[PET-OMat-S (machine-learned potential)] Ir3MgN (space group Pm-3m): energy of formation = 0.25 eV per atom